DFT results

[LDA] Cd2ZnS2Se (P3m1), (11-20) surface, 8.3 Å film (remark: doubtful: it includes the strain energy of another functional's geometry): surface energy σ = 0.48 J m⁻²